Computed values

r²SCAN+D3(BJ) predicts that neutral interstitial copper in NaO in P6₃/mmc (32-atom cell, O-rich) has a formation energy of 2.03 eV.

DFT-PBEsol predicts that ordered PbSn₂S₁.₅Se₁.₅ in P3̄m1 has a frequency of the lowest Γ-point optical mode (negative values denote imaginary frequencies) of 31.87 1/cm.